We ran derived from displacements and Berry phases for the dielectric response (r2SCAN+U) on Cu2NiO5Si (space group C2/m, monoclinic) and found that its mean frequency of the polar vibrations is 216 cm⁻¹.
When AlBa2F11V2 (space group P32, trigonal) is calculated with derived from displacements and Berry phases for the dielectric response (r2SCAN+U), the mean frequency of the polar vibrations is 74 cm⁻¹.
When bunsenite (nickel(II) oxide) is calculated with derived from displacements and Berry phases for the dielectric response (r2SCAN+U), the mean frequency of the polar vibrations is 390 cm⁻¹.
We ran derived from displacements and Berry phases for the dielectric response (r2SCAN+U) on wolframite-type nickel(II) tungstate and found that its mean frequency of the polar vibrations is 304 cm⁻¹.
We ran derived from displacements and Berry phases for the dielectric response (r2SCAN+U) on CaFeLaMoO6 (space group P21, monoclinic) and found that its mean frequency of the polar vibrations is 204 cm⁻¹.
When O6Sc3V (space group R-3, rhombohedral) is calculated with derived from displacements and Berry phases for the dielectric response (r2SCAN+U), the mean frequency of the polar vibrations is 376 cm⁻¹.
When GdO6SbTi (space group P312, trigonal) is calculated with derived from displacements and Berry phases for the dielectric response (r2SCAN+U), the mean frequency of the polar vibrations is 177 cm⁻¹.
We ran derived from displacements and Berry phases for the dielectric response (r2SCAN+U) on B4Ni3O10Zn (space group P1, triclinic) and found that its mean frequency of the polar vibrations is 151 cm⁻¹.
When scheelite-type yttrium chromate(V) is calculated with derived from displacements and Berry phases for the dielectric response (r2SCAN+U), the mean frequency of the polar vibrations is 227 cm⁻¹.
When NbO4V (space group P21/c, monoclinic) is calculated with derived from displacements and Berry phases for the dielectric response (r2SCAN+U), the mean frequency of the polar vibrations is 162 cm⁻¹.
We ran derived from displacements and Berry phases for the dielectric response (r2SCAN+U) on Fe4MnO8Zn (space group F-43m, cubic) and found that its mean frequency of the polar vibrations is 325 cm⁻¹.
When Ag2NiMnO4 (space group P2/c) is calculated with derived from displacements and Berry phases for the dielectric response (r2SCAN+U), the mean frequency of the polar vibrations is 245 cm⁻¹.
We ran derived from displacements and Berry phases for the dielectric response (r2SCAN+U) on SrNi4O8 (space group R-3m) and found that its mean frequency of the polar vibrations is 172 cm⁻¹.
We ran derived from displacements and Berry phases for the dielectric response (r2SCAN) on Mg3MnTe4 (space group P-4m2, tetragonal) and found that its mean frequency of the polar vibrations is 222 cm⁻¹.
We ran derived from displacements and Berry phases for the dielectric response (r2SCAN+U) on Li8CoO6 (space group P63cm) and found that its mean frequency of the polar vibrations is 392 cm⁻¹.